Computed values

Crystal	Symmetry	Case	Theory	Remark	Result
CuAlTeSe	I212121	-	HSE06	-	calculated bandgap energy 1.8 eV
Mn4N3	#123	-	r²SCAN	-	E_f -0.6 eV/atom
Zr6Sb2N(20-1) surface	#12	-	r²SCAN	-	work function 3.8 eV
Pt3Y4Si	#25	-	r²SCAN	-	magnetization M 0.0 Bohr magnetons per atom
NbPr3O7	#63	-	HSE06	or more, without spin-orbit coupling	HSE06 conduction-band effective mass in the heavy-mass direction 50 m₀
Nb2PtTe6	P-31m	-	vdW-DF-cx	-	volumetric mass density 7.92 g/cm^3; energy above the lowest-energy combination of other phases 192 meV atom⁻¹; density of states at the Fermi level 0.86 per eV per atom
CaGe4O9	#150	-	a fit to the RPA's screening (on r2SCAN's bands)	-	range-separation parameter μ 1.38 Å⁻¹
NbFe3Ba3Si2O14	#150	-	r2SCAN+U	the magnetic order is undecided	magnetization M 0.2 Bohr magnetons per atom
Sn2Zn2Sb3P	#5	B_i	r2SCAN+rVV10	-	interstitial boron binding energy -2.59 eV; change in cell volume induced by one extra boron atom 19.1 Å^3; change in total magnetic moment of the cell on adding one B atom 1 μB
Cu3Ti-type SnCu3(001) surface	-	-	the study of adsorption in BEEF-vdW (on RPBE's structures)	-	BEEF-vdW ensemble spread of the H* binding energy 0.12 eV
InPdSc2(110) surface	#225	-	r²SCAN	-	γ_surf 1.1 J/m²
Zn7Rh2Ba3	#139	-	r²SCAN	-	atomic volume 26 Å³ per atom
SrPd2Ga2	P4/nmm	-	r²SCAN	-	bulk modulus 87 GPa
CdLaCsS3	#63	Va_S×, S-rich regime	HSE06	-	formation enthalpy 2.9 eV
Co2MgLa2	#65	-	r²SCAN	-	volumetric mass density 5.65 g/cm^3; energy above the lowest-energy combination of other phases 55 meV atom⁻¹; E_coh 3.84 eV/atom; density of states at the Fermi level 0.56 per eV per atom
Zn2GeTe4	#121	-	r2SCAN+rVV10	-	E_f -0.3 eV/atom
Ga3Ag6Mg2	#2	-	r²SCAN	-	volumetric mass density 7.75 g/cm^3; energy above the lowest-energy combination of other phases 32 meV atom⁻¹; E_coh 2.71 eV/atom; density of states at the Fermi level 0.24 per eV per atom
Al6Fe5	#139	-	r²SCAN	-	magnetization M 0.0 Bohr magnetons per atom
Tl3GeF7	#127	-	r²SCAN	-	E_f -2.3 eV/atom
ZrMgN2	#141	start: r²SCAN	G0W0@r2SCAN	-	smallest direct energy gap from single-shot GW with r²SCAN orbitals and eigenvalues 1.60 eV; difference between the direct and fundamental band gaps (G0W0 from r2SCAN) 0.00 eV
Pt2Si3	#194	-	r2SCAN, harmonic	-	lowest zone-center optical phonon frequency from r2SCAN (imaginary modes shown as negative) -27 1/cm; highest Γ-point phonon frequency without LO-TO splitting (r2SCAN) 346 1/cm; lowest phonon frequency at cell-doubling wave vectors from r2SCAN (negative values denote imaginary modes) -24 1/cm; phonon ω_min (r2SCAN, negative if imaginary, else 0) -27 1/cm; highest phonon frequency calculated with r2SCAN 409 1/cm
Sc5Se4S	I4/m	-	r²SCAN	-	particle elongation (Gibbs–Wulff construction) 1; Wulff shape flatness 1.01; area fraction of the dominant facet family in the Wulff shape 66 %; mean surface energy of the equilibrium morphology 0.53 J/m²; energy of formation of a 5 nm nanocrystal -1.774 eV/atom; ECS sphericity 0.81
HfS3	#11	-	the study of doping limits (r2SCAN+rVV10, against HSE06's band edges)	-	n-type Fermi-level limit below EC -0.25 eV; VBM-referenced Fermi energy at the hole-doping limit -0.49 eV
RhCrAs	#189	Va_Cr×, Cr-rich regime	r²SCAN	-	formation enthalpy 0.5 eV
In7Au4Ca3	#12	-	r²SCAN	-	G-modulus 25 GPa; tensile modulus 66 GPa
Sm2Ti2O7	Fd-3m	-	r2SCAN+rVV10	-	volumetric mass density 6.34 g/cm^3; energy above the lowest-energy combination of other phases 28 meV atom⁻¹
Ni2Cu	P-3m1	-	r²SCAN	-	maximum local moment m_max 0.70 μB; magnetisation μ0M 0.46 T; abs(P(EF)) 73 %; energy of the lowest non-ferromagnetic order relative to the ferromagnetic state 5 meV per magnetic atom
SrAl(HAsO4)(AsO4)·2H2O	P21	(10-2) surface	r2SCAN+rVV10	-	ionization potential 7.1 eV
Cd2Rb2O3(10-2) surface	#14	-	r²SCAN	-	ionization potential 3.3 eV
CsCl-type BeRh	-	-	r²SCAN	-	bulk modulus 225 GPa
SnCuF6	#2	-	r2SCAN+rVV10	-	G-modulus 25 GPa; tensile modulus 61 GPa
BaCa7F16	Fm-3m	(331) surface	r²SCAN	-	γ_surf 0.6 J/m²